First-principles data

Crystal, Symmetry, Theory, Result
Ni5As4, C2/m, r2SCAN meta-GGA, Ni 3d electron count per atom (filled states) 8.8; band center ε_3d − EF of occupied Ni states -2.29 eV; As 4s electron count per atom (filled states) 1.7; band center ε_4s − EF of occupied As states -11.60 eV; As 4p electron count per atom (filled states) 3.6; band center ε_4p − EF of occupied As states -4.21 eV
PdPt3B2, "Pm, monoclinic", r2SCAN meta-GGA, Pd 4d electron count per atom (filled states) 9.2; band center ε_4d − EF of occupied Pd states -3.12 eV; Pt 5d electron count per atom (filled states) 8.9; band center ε_5d − EF of occupied Pt states -3.61 eV; B 2p electron count per atom (filled states) 2.5; band center ε_2p − EF of occupied B states -5.08 eV
Y3ScGe2C, Immm, r2SCAN meta-GGA, Y 4d electron count per atom (filled states) 1.9; Sc 3d electron count per atom (filled states) 1.7; band center ε_3d − EF of occupied Sc states -2.39 eV; Ge 4s electron count per atom (filled states) 1.4; band center ε_4s − EF of occupied Ge states -8.32 eV; Ge 4p electron count per atom (filled states) 3.4
Rb2CdNiF6, "Fm-3m, cubic", r²SCAN+U, Rb 4p electron count per atom (filled states) 6.0; centroid of the occupied Rb 4p PDOS (E_VBM = 0) -8.22 eV; Cd 4d electron count per atom (filled states) 9.9; centroid of the occupied Cd 4d PDOS (E_VBM = 0) -5.93 eV; Ni 3d electron count per atom (filled states) 8.1; centroid of the occupied Ni 3d PDOS (E_VBM = 0) -1.73 eV
Tl2AcNpSe4, "P2/m, monoclinic", r²SCAN+rVV10, Tl 6s electron count per atom (filled states) 1.9; centroid of the occupied Tl 6s PDOS (E_VBM = 0) -5.04 eV; Tl 6p electron count per atom (filled states) 0.9; Ac 6d electron count per atom (filled states) 1.8; Ac 5f electron count per atom (filled states) 0.4; centroid of the occupied Ac 5f PDOS (E_VBM = 0) -2.57 eV
Rb2TiPoSe2, "C2/m, monoclinic", r²SCAN+rVV10, Se 4p electron count per atom (filled states) 4.8; centroid of the occupied Se 4p PDOS (E_VBM = 0) -2.07 eV
Co2MnSe4, Fd-3m, r2SCAN meta-GGA, Co 3d electron count per atom (filled states) 7.7; centroid of the occupied Co 3d PDOS (E_VBM = 0) -1.40 eV; Mn 3d electron count per atom (filled states) 5.4; centroid of the occupied Mn 3d PDOS (E_VBM = 0) -2.89 eV; Se 4p electron count per atom (filled states) 4.6; centroid of the occupied Se 4p PDOS (E_VBM = 0) -3.32 eV
K2NaIrH6, "Fm-3m, cubic", r2SCAN meta-GGA, K 3p electron count per atom (filled states) 6.0; centroid of the occupied K 3p PDOS (E_VBM = 0) -12.51 eV; Ir 5d electron count per atom (filled states) 8.1; centroid of the occupied Ir 5d PDOS (E_VBM = 0) -0.93 eV; H 1s electron count per atom (filled states) 1.3; centroid of the occupied H 1s PDOS (E_VBM = 0) -2.32 eV
WCrNi14, "P4/mmm, tetragonal", r2SCAN meta-GGA, W 5d electron count per atom (filled states) 5.1; band center ε_5d − EF of occupied W states -3.89 eV; Cr 3d electron count per atom (filled states) 5.0; band center ε_3d − EF of occupied Cr states -2.54 eV; Ni 3d electron count per atom (filled states) 8.8; band center ε_3d − EF of occupied Ni states -2.23 eV
Mg2SeS, "I-42d, tetragonal", r2SCAN meta-GGA, Se 4p electron count per atom (filled states) 5.4; centroid of the occupied Se 4p PDOS (E_VBM = 0) -1.11 eV; S 3p electron count per atom (filled states) 5.5; centroid of the occupied S 3p PDOS (E_VBM = 0) -1.63 eV
Ag5ZnGa2, Immm, r2SCAN meta-GGA, Ga 4p electron count per atom (filled states) 2.4; band center ε_4p − EF of occupied Ga states -3.39 eV
Ag3MnCr8S16, "R3m, rhombohedral", r2SCAN meta-GGA, Ag 4d electron count per atom (filled states) 9.7; band center ε_4d − EF of occupied Ag states -3.71 eV; Mn 3d electron count per atom (filled states) 5.2; band center ε_3d − EF of occupied Mn states -3.12 eV; Cr 3d electron count per atom (filled states) 4.7; band center ε_3d − EF of occupied Cr states -2.19 eV
Ti2FeIr2AuAl2, P-4m2, r2SCAN meta-GGA, Au 5d electron count per atom (filled states) 9.5; band center ε_5d − EF of occupied Au states -6.02 eV; Al 3p electron count per atom (filled states) 2.5; band center ε_3p − EF of occupied Al states -4.14 eV
Cs2Gd2Bi2S, "I4/mmm, tetragonal", r²SCAN+rVV10, Cs 5p electron count per atom (filled states) 6.0; band center ε_5p − EF of occupied Cs states -9.74 eV; Gd 5d electron count per atom (filled states) 1.9; Gd 4f electron count per atom (filled states) 7.1; band center ε_4f − EF of occupied Gd states -5.77 eV; Bi 6s electron count per atom (filled states) 1.7
Au2UI8, "P-1, triclinic", r²SCAN+rVV10, Au 5d electron count per atom (filled states) 9.6; band center ε_5d − EF of occupied Au states -3.31 eV; U 6d electron count per atom (filled states) 2.7; U 5f electron count per atom (filled states) 2.9; band center ε_5f − EF of occupied U states -1.05 eV; I 5p electron count per atom (filled states) 5.1
BiNb3Te3, "P63/m, hexagonal", r²SCAN+rVV10, Te 5s electron count per atom (filled states) 1.7; band center ε_5s − EF of occupied Te states -11.63 eV; Te 5p electron count per atom (filled states) 4.2; band center ε_5p − EF of occupied Te states -3.33 eV
SrPd3Sn2, "P6/mmm, hexagonal", r2SCAN meta-GGA, Pd 4d electron count per atom (filled states) 9.4; band center ε_4d − EF of occupied Pd states -3.30 eV; Sn 5s electron count per atom (filled states) 1.4; band center ε_5s − EF of occupied Sn states -8.13 eV; Sn 5p electron count per atom (filled states) 2.9; band center ε_5p − EF of occupied Sn states -3.44 eV
VNi12Sn3, P4/mmm, r2SCAN meta-GGA, Sn 5p electron count per atom (filled states) 3.0; band center ε_5p − EF of occupied Sn states -4.76 eV
TlW2MoO8, "P-3m1, trigonal", r²SCAN+U, Mo 4d electron count per atom (filled states) 3.9; centroid of the occupied Mo 4d PDOS (E_VBM = 0) -2.81 eV; O 2p electron count per atom (filled states) 4.8; centroid of the occupied O 2p PDOS (E_VBM = 0) -3.75 eV
C2H8ONI, P-1, r²SCAN+rVV10, N 2p electron count per atom (filled states) 3.9; centroid of the occupied N 2p PDOS (E_VBM = 0) -8.15 eV; I 5p electron count per atom (filled states) 5.7; centroid of the occupied I 5p PDOS (E_VBM = 0) -0.57 eV
Rh3Ga2Al2, "R-3m, rhombohedral", r2SCAN meta-GGA, Rh 4d electron count per atom (filled states) 8.5; band center ε_4d − EF of occupied Rh states -2.84 eV; Ga 4s electron count per atom (filled states) 1.0; band center ε_4s − EF of occupied Ga states -7.11 eV; Ga 4p electron count per atom (filled states) 2.0; band center ε_4p − EF of occupied Ga states -3.66 eV
Sc2PdZn, P4/mmm, r2SCAN meta-GGA, Sc 3d electron count per atom (filled states) 1.9; band center ε_3d − EF of occupied Sc states -1.90 eV; Pd 4d electron count per atom (filled states) 9.3; band center ε_4d − EF of occupied Pd states -3.59 eV; Zn 3d electron count per atom (filled states) 9.9; band center ε_3d − EF of occupied Zn states -7.31 eV
Pb3ZrTi2O9, Cm, r2SCAN meta-GGA, Ti 3d electron count per atom (filled states) 2.0; centroid of the occupied Ti 3d PDOS (E_VBM = 0) -3.46 eV; O 2p electron count per atom (filled states) 4.9; centroid of the occupied O 2p PDOS (E_VBM = 0) -2.65 eV
C6S4I4, "P-1, triclinic", r²SCAN+rVV10, C 2p electron count per atom (filled states) 3.1; S 3p electron count per atom (filled states) 3.9; centroid of the occupied S 3p PDOS (E_VBM = 0) -5.44 eV; I 5p electron count per atom (filled states) 4.9; centroid of the occupied I 5p PDOS (E_VBM = 0) -3.75 eV
C3H6MnN4O4, "Pca21, orthorhombic", r²SCAN+rVV10, Mn 3d electron count per atom (filled states) 5.2; centroid of the occupied Mn 3d PDOS (E_VBM = 0) -1.61 eV; C 2p electron count per atom (filled states) 2.2; centroid of the occupied C 2p PDOS (E_VBM = 0) -6.60 eV; O 2p electron count per atom (filled states) 4.9; centroid of the occupied O 2p PDOS (E_VBM = 0) -5.30 eV
KB3N2H12, "Cmcm, orthorhombic", r2SCAN meta-GGA, H 1s electron count per atom (filled states) 0.8; centroid of the occupied H 1s PDOS (E_VBM = 0) -2.68 eV
Sc3CoCu2, Cmmm, r2SCAN meta-GGA, Sc 3d electron count per atom (filled states) 2.0; band center ε_3d − EF of occupied Sc states -1.85 eV; Co 3d electron count per atom (filled states) 7.9; band center ε_3d − EF of occupied Co states -1.92 eV; Cu 3d electron count per atom (filled states) 9.7; band center ε_3d − EF of occupied Cu states -3.36 eV
Sc2MgInC, P4/mmm, r2SCAN meta-GGA, C 2p electron count per atom (filled states) 3.7; band center ε_2p − EF of occupied C states -2.34 eV
YRh2Ge, "I4/mmm, tetragonal", r2SCAN meta-GGA, Ge 4p electron count per atom (filled states) 2.7; band center ε_4p − EF of occupied Ge states -3.87 eV
Ta5Fe4P4, "I4/m, tetragonal", r2SCAN meta-GGA, Ta 5d electron count per atom (filled states) 4.2; band center ε_5d − EF of occupied Ta states -3.36 eV; Fe 3d electron count per atom (filled states) 6.8; band center ε_3d − EF of occupied Fe states -2.68 eV; P 3p electron count per atom (filled states) 3.7; band center ε_3p − EF of occupied P states -5.87 eV
Y2Ni2Zn15, "R-3m, rhombohedral", r2SCAN meta-GGA, Y 4d electron count per atom (filled states) 2.9; band center ε_4d − EF of occupied Y states -2.13 eV; Ni 3d electron count per atom (filled states) 9.1; band center ε_3d − EF of occupied Ni states -1.47 eV; Zn 3d electron count per atom (filled states) 10; band center ε_3d − EF of occupied Zn states -7.72 eV
CrRuIrAl, "F-43m, cubic", r2SCAN meta-GGA, Cr 3d electron count per atom (filled states) 4.8; centroid of the occupied Cr 3d PDOS (E_VBM = 0) -2.46 eV; Ru 4d electron count per atom (filled states) 7.5; centroid of the occupied Ru 4d PDOS (E_VBM = 0) -2.83 eV; Ir 5d electron count per atom (filled states) 8.0; centroid of the occupied Ir 5d PDOS (E_VBM = 0) -3.66 eV